[DFT-r2SCAN] Y3ZnGa3Sn2 (space group P-62m): enthalpy of formation = -0.58 eV/atom
[r²SCAN+U+rVV10] NaMo6Br13 (space group #2): enthalpy of formation = -0.62 eV/atom
[DFT-r2SCAN] ordered Ge0.0625Si0.9375 (space group #2): enthalpy of formation = 0.00 eV/atom
[r²SCAN+rVV10] Ag3Hg2Cl8 (space group #12): enthalpy of formation = -0.69 eV/atom
[DFT-r2SCAN] ordered Zr0.5Ti1.5As (space group #107): enthalpy of formation = -1.00 eV/atom
[DFT-r2SCAN] BiAuO3 (space group #57): enthalpy of formation = -0.76 eV/atom
[DFT-r2SCAN] V5Si2P (space group I4/mcm): enthalpy of formation = -0.66 eV/atom
[DFT-r2SCAN] TmCoSi2 (space group Cmcm): enthalpy of formation = -0.75 eV/atom
[DFT-r2SCAN] Nb3CrRu2 (space group #65): enthalpy of formation = -0.20 eV/atom
[r²SCAN+rVV10] Dy(IO3)3·2H2O (space group #2): enthalpy of formation = -1.12 eV/atom
[DFT-r2SCAN] Sc4IrIn3 (space group #123): enthalpy of formation = -0.69 eV/atom
[r²SCAN+U] Ca2CrAsO6 (space group #11): enthalpy of formation = -2.52 eV/atom
[r²SCAN+U] RbNaNpF6 (space group #163): enthalpy of formation = -3.54 eV/atom
[DFT-r2SCAN] Nb3MoGa2C2 (space group #156): enthalpy of formation = -0.49 eV/atom
[r²SCAN+rVV10] TaTe2 (space group P63/mmc): enthalpy of formation = -0.40 eV/atom
[DFT-r2SCAN] Sn8O5(PO4)2 (space group C2/m): enthalpy of formation = -1.71 eV/atom
[DFT-r2SCAN] NiRhZn2 (space group #225): enthalpy of formation = -0.37 eV/atom
[DFT-r2SCAN] Ca2Cu2In (space group Immm): enthalpy of formation = -0.29 eV/atom
[DFT-r2SCAN] PtAu (space group #166): enthalpy of formation = 0.03 eV/atom
[r²SCAN+rVV10] Cs3Mg2HgCl9 (space group #164): enthalpy of formation = -2.05 eV/atom
[DFT-r2SCAN] Ca5ScMg6 (space group #71): enthalpy of formation = -0.05 eV/atom
[DFT-r2SCAN] Ba5PdAg (space group #11): enthalpy of formation = -0.24 eV/atom
[r²SCAN+U] Sr3V(BO3)3 (space group #148): enthalpy of formation = -3.03 eV/atom
[DFT-r2SCAN] CaTiIr (space group P4/nmm): enthalpy of formation = -0.64 eV/atom
[DFT-r2SCAN] CaPdZnSi2 (space group I-4m2): enthalpy of formation = -0.61 eV/atom
[DFT-r2SCAN] ScCo4Ag (space group #216): enthalpy of formation = -0.07 eV/atom
[r²SCAN+rVV10] K2NaOI (space group #123): enthalpy of formation = -1.43 eV/atom
[DFT-r2SCAN] SrPtGa3 (space group #63): enthalpy of formation = -0.76 eV/atom
[DFT-r2SCAN] La4InSi (space group #11): enthalpy of formation = -0.52 eV/atom
[DFT-r2SCAN] WRu3Ga2 (space group P4/mmm): enthalpy of formation = -0.26 eV/atom
[DFT-r2SCAN] NH4LiBeF4 (space group #33): enthalpy of formation = -2.07 eV/atom
[DFT-r2SCAN] LiSrIrF6 (space group P312): enthalpy of formation = -2.81 eV/atom